DFT results

rutile TiO2 with 1 Mg for Ti and 1 O vacancy in 8 formula units (lowest arrangement found, (110) film at +2% biaxial strain, space group P1, the ideal rutile cell's axes a ≤ b) was studied in PBEsol (remark: not checked against measurements; for one orientation of the dopants), where its cell parameter a equals 4.622 Å, its unit-cell dimension b equals 4.632 Å, its unit-cell dimension c equals 3.033 Å, its cell volume divided by the number of formula units equals 32.47 Å3 and its maximum absolute deviation of the lattice angles α, β, γ from 90° equals 0.2 °.

Within HSE06, wurtzite GaN with Yb on 8.33% of the cation sites (stress-free, one quasi-random Ga44Yb4N48 cell) (remark: not checked against measurements) is found to have a unit-cell parameter a of 3.233 Å and a cell length c of 5.211 Å.